First-principles data

compound & space group & case & functional & remark & result \\
\hline
gaseous TeCl(OiPr) & - & name: chloro(isopropoxo)tellurium & ωB97X-D3(BJ) & - & Te–Cl interatomic distance 2.327 Å; Te–O interatomic distance 1.923 Å; ∠Cl–Te–O 97 deg \\
a-Ga$_{2}$O$_{3}$ & - & Ga atom (neighbours O at 1.89, 1.93, 1.94 and 1.99 Å; H at 1.62 Å; nearest metal Ga at 2.78 Å; 1.62 Å from the defect) at an O vacancy holding one H (charge 0; as H on metal; the missing O was bonded to 3 Ga; nearest metals Ga at 1.8 Å, Ga at 2.0 Å, Ga at 2.2 Å, Ga at 3.2 Å and Ga at 3.3 Å) & DFT (r2SCAN) & not checked against measurements; a learned potential made the glass; this method's Ga and In couplings were 30 to 70% too small in two measured radicals; the isotropic part lacks core polarization; this form is never the stable one in HSE06 & ⁶⁹Ga isotropic hyperfine coupling constant 450 MHz; ⁶⁹Ga hyperfine tensor principal component with the smallest absolute value 433 MHz; principal ⁶⁹Ga hyperfine coupling constant of intermediate magnitude 434 MHz; ⁶⁹Ga hyperfine principal value (largest in magnitude) 483 MHz \\
W$_{2}$N (tungsten nitride) & No. 141 & Ti hopping between interstitial positions & RPBE on r2SCAN geometries & not checked against measurements; the host's order may not be its lowest; a lower, disordered structure isn't counted & diffusion barrier along [100] 1.43 eV; migration barrier in all three dimensions 1.71 eV; highest saddle-point energy along the Ti diffusion path relative to bulk Ti 6.29 eV \\
a-Ga-Zn-O (cation ratio Ga:Zn = 5:1) & - & O atom (bonded to 2 Ga and 1 Zn; 2.60 Å from the defect) at an O vacancy holding one H (charge -1; as H on metal; the missing O was bonded to 3 Ga; nearest metals Ga at 1.5 Å, Ga at 1.7 Å, Ga at 2.1 Å, Ga at 3.2 Å and Ga at 3.4 Å) & HSE06 on r2SCAN geometries & such values missed their lab check; a learned potential made the glass; metals trap two of the electrons, and in HSE06 such forms are almost never as stable as charge +1 & C_Q(¹⁷O) 5.50 MHz \\
(2×2)-O/Ru(0001) (0.25 ML, hcp hollow) & - & C atom (bonded to 3 H and C; one of 3 alike) of intact adsorbed tBuNH2, at a coverage of 0.99/nm² & r2SCAN on r2SCAN+rVV10 geometries & the hole is probably overscreened in this small cell & QTAIM charge of C in the presence of the core hole, including the hole's charge -1.12 e; gain in QTAIM electron population of the adsorbate due to the core hole (exaggerates the charge transfer) 0.26 \\
bare monoclinic HfO2(-111) & - & C atom (bonded to 3 H and C) of intact adsorbed EtOH, coverage 0.76 per nm² & r2SCAN+rVV10 & - & length of the C–H bond 1.09 Å; bonded C–C distance 1.51 Å; height relative to the topmost heavy atom of the surface before adsorption 2.3 Å \\
gas-phase reaction CaH2 → CaH + H & - & - & ωB97M(2)//PBE0-D3(BJ) & not checked against measurements & bond dissociation enthalpy (BDE) at 298 K 244.0 kJ mol⁻¹ \\
AlHCl$_{2}$ adsorbed on the Al/Ni termination of NiAl(110) & - & - & detailed balance with unit sticking on RPBE//rev-vdW-DF2 & the same calculation in rev-vdW-DF2 missed its lab check on binding energies & log10 k$_{des}$ (s⁻¹) at 200 °C 5.0; log10 k$_{des}$ (s⁻¹) at 300 °C 7.0; log10 k$_{des}$ (s⁻¹) at 400 °C 8.3 \\
gaseous W(NtBu)2⁻ & - & doublet, anion of: bis(tert-butylimido)tungsten & r2SCAN-D4//ωB97X-D3(BJ) & - & E$_{el}$(quartet) − E$_{el}$(doublet) 0.18 eV \\
Mo3Al & Pm-3n & Mo on Al's site & PBEsol + defect scattering theory & not checked against measurements & dρ_0/dc (c → 0) 41.9 μΩ cm per at.% \\
β-Si$_{3}$N$_{4}$ & - & complex of C replacing Si and B replacing Si, charge +1, spin 1, about Cs symmetry, nucleus: N with 1 B at 1.61 Å and 1 Si at 1.81 Å, with the most spin & hybrid DFT (HSE06) & - & ¹⁴N A-tensor eigenvalue of smallest magnitude -13.8 MHz; ¹⁴N A-tensor eigenvalue of intermediate magnitude 45.4 MHz; largest-magnitude principal value of the ¹⁴N hyperfine tensor 47.3 MHz; core-polarization correction to the ¹⁴N Fermi-contact hyperfine coupling -40.1 MHz \\
TS1 structure for attack of HF on Si(NH$_{2}$)$_{3}$-NHCH$_{3}$ (a molecular model of SiCN) leading to Si–N cleavage in water & - & 3 further explicit waters, etchant at 1 mol/L, associative path; at this point: Si-F forms & B3LYP-D4/C-PCM & - & Si–N(leaving group) distance 1.880 Å; imaginary frequency (absolute value) 161 cm-1; r(Si–F, forming) 2.310 Å; angle between the forming bond and the leaving-group bond 76 deg \\
HfF4(100) with one added HfF4 unit & - & reaction HfCl2* + F* + HCl(g) → HfCl3* + HF(g) at the added Hf atom (originally bonded to 6 F), 1.52 nm² cell & r2SCAN+rVV10 & not checked against measurements & reaction energy of ligand uptake 0.31 eV \\
diamond cubic Si & - & complex of an interstitial O atom and an interstitial N atom, charge -1, Cs symmetry, local vibrational mode: the 2nd highest of 5 & RPBE at r2SCAN's lattice & - & harmonic vibrational frequency (64-site supercell, single k-point) 943 cm-1 \\
bare Rh(111) slab & - & F atom (bonded to C; one of 6 alike) of intact adsorbed hexafluoroacetylacetone (enol), at a coverage of 1.01/nm² & r2SCAN on r2SCAN+rVV10 geometries & - & ground-state Bader charge of F -0.67 e; QTAIM charge of F in the presence of the core hole, including the hole's charge 0.04 e; gain in QTAIM electron population of the adsorbate due to the core hole (exaggerates the charge transfer) 0.49; initial-state ΔBE(F 1s) range across like atoms (max − min) 0.68 eV \\
monocation [Cu(C$_{2}$H$_{8}$N$_{2}$)$_{2}$]⁺ in water solution & - & distorted tetrahedral, singlet, ligand bound by 4 amine N; ligand, in any protonation state: ethylenediamine & B3LYP-D4/C-PCM with no outer waters & - & harmonic wavenumber of the highest-frequency mode 3564 cm-1 \\
Rh-Bi compound RhBi$_{3}$ & No. 62 & geometry optimized at the r²SCAN level, axis convention b < a < c & HSE06 + Boltzmann transport with a constant mean free path & not checked against measurements; without dispersion, so weakly bound layers or chains may lie too far apart & transverse orbital magnetoresistance Δρ/ρ at Bλ = 100 T nm (averaged over three axes) 2.2 %; transverse orbital magnetoresistance Δρ/ρ at Bλ = 1000 T nm (averaged over three axes) 57 %; orbital contribution to the longitudinal magnetoresistance at Bλ = 100 T nm, averaged over x, y and z 0.93 %; orbital contribution to the longitudinal magnetoresistance at Bλ = 1000 T nm, averaged over x, y and z 21 % \\
one Cr atom on free-standing pristine graphene, at 4% biaxial tension & - & where it lands & r2SCAN+rVV10 & this method missed its lab check & d$_{⊥}$ from the sheet mid-plane 2.25 Å \\
Al-Zr compound Al$_{3}$Zr & No. 139 & interstitial F atom, D0₂₃ structure & DFT (r2SCAN) & not checked against measurements & ΔE$_{f}$ relative to the most stable F site (Al-rich limit set by E$_{f}$ = 0 for a native defect) 1.31 eV; ΔE$_{f}$ relative to the most stable F site (Zr-rich limit set by E$_{f}$ = 0 for a native defect) 0.00 eV; relative formation energy of F (most stable site = 0) at chemical potentials midway between the two limits 0.00 eV \\
Zn(Me-amd)(C2H5) adsorbed on Ir(111) & - & Me-amd: N,N'-dimethylacetamidinate & optB88-vdW//rev-vdW-DF2 & the same calculation in rev-vdW-DF2 missed its lab check on binding energies & free energy of adsorption with harmonic vibrational contributions at 200 °C and 10 Pa -1.29 eV; free energy of adsorption with harmonic vibrational contributions at 300 °C and 10 Pa -0.93 eV; free energy of adsorption with harmonic vibrational contributions at 400 °C and 10 Pa -0.57 eV \\
a-TiO$_{2}$ with an OH site density of 4.1 sites/nm² & - & tetrakis(dimethylamido)titanium adsorbed on a full inhibitor layer of aniline (bound by aniline + OH* → C6H6N* + H2O; 2.7 per nm²), 1.46 nm² supercell & transition-state theory on rev-vdW-DF2//r2SCAN+rVV10 & not checked against measurements; it binds more strongly between the inhibitors; one patch of a glass that a learned potential made; rates may be too high at low temperature; with estimated vibrations & Arrhenius E$_{a}$ for molecular desorption at 250 °C 0.91 eV; lg(k$_{des}$/s⁻¹), molecular desorption, T = 150 °C 7.9; lg(k$_{des}$/s⁻¹), molecular desorption, T = 250 °C 10.0; lg(k$_{des}$/s⁻¹), molecular desorption, T = 350 °C 11.4 \\
Co substituting for Si at the coincidence interface of B20 CoSi(001) with Ru(0001) & - & one antisite atom per 0.96 nm², matched at 5:15 surface cells, rotated by 11.6°, Ru strained by 2.5% and -1.4% & DFT (r2SCAN) & this method missed its lab check; an idealized interface, with no sites tried inside the Ru; the host has moments that may be an artifact; the interface was relaxed in a higher electronic state; the conductor would break within itself first & Rice–Wang ΔW$_{sep}$ per antisite atom, antisite on the Ru fracture surface (negative = embrittling) 1.93 eV; change in the work of separation per area (antisite atom on the Ru fracture surface) 0.32 J/m² \\
aqueous F⁻ association ([InF$_{3}$(H$_{2}$O)$_{4}$] + F⁻ = [InF$_{4}$(H$_{2}$O)$_{2}$]⁻ + 2 H$_{2}$O) & - & - & ωB97M-V/SMD//B3LYP-D4 with no outer waters & this method missed its lab check; the method's mean absolute error on like measurements is 8.1 log units & log K for binding at 25 °C 17.3; standard reaction Gibbs energy at 25 °C -99.0 kJ mol⁻¹ \\
aqueous equilibrium [NbO(OH)4(H2O)]⁻ + C6H6O2 ⇌ [NbO(C6H4O2)(OH)2(H2O)]⁻ + 2 H2O & - & ligand, in any protonation state: catecholate & ωB97M-V/C-PCM//B3LYP-D4 with no outer waters & not checked against measurements, and ωB97M-V/SMD's mean absolute error on binding constants is 8.1 log units & logarithm of the equilibrium constant (log_10 K) at 25 °C 10.1 \\